First-principles data

## niobium arsenide in I4_1md
r²SCAN results
crystal density: 7.92 g cm⁻³
formation energy ΔEcp relative to the most competing phases: -107 meV atom⁻¹
cohesion energy: 5.44 eV/atom
N(EF): 0.06 per eV per atom
expt.: density = 7.93 g/cm³ (tetragonal)